DFT results

crystal	case	functional	remark	result
gas-phase reaction e + Fe(PF₃) → PF₃⁺ + Fe + 2e	-	r2SCAN-D4//ωB97X-D3(BJ)	not checked against measurements; a ground state's spin is unsure	reaction threshold energy from thermochemistry at 0 K 11.81 eV
a-InGaZnO (In:Ga:Zn = 1:1:4)	O atom (neighbours Ga at 1.84 Å (which has 4 O), Zn at 1.92 Å (5 O), Zn at 1.95 Å (4 O)), quenched structure 3, no defects, broadening of 1 eV, energy axis shifted so the ZnO peak matches experiment	r2SCAN with a full core hole	such values missed their lab check; a learned potential made the glass	O K-edge absorption onset at a cross section of 0.25 Mb 531.91 eV; normalized first moment of the O K-edge XAS spectrum over 528–548 eV 538.78 eV; location of the 1st of 3 maxima in the O K-edge absorption cross-section 534.6 eV; E_peak (O K-edge XAS, 2nd of 3 peaks) 537.5 eV; energy position of peak 3 of 3 in the O K-edge absorption spectrum 545.2 eV
a free-standing (01-11) film of 6 cation layers cut from hexagonal (P-3m1) La2O3	indexed on a 3.9 × 3.9 × 6.1 Å cell, 2×1 cell, with 5 H2O taken up on each face per 55 Å² cell	r2SCAN+rVV10	the same calculation in HSE06 missed its lab check; sensitive to the arrangement of H; the k-mesh can miss a band edge	IE from the bulk valence band edge (two-face mean) 5.88 eV
O-covered Cu(110) at a coverage of 5.6 O atoms/nm², starting from the clean surface	removal of one surface atom as CuO(g), lateral cell area of 0.72 nm²	r2SCAN+rVV10	not checked against measurements; a rebuilt layer, which a real surface needn't reach; an upper bound	E_rem, lowest value among the sites found, any ligands sourced from the surface 6.41 eV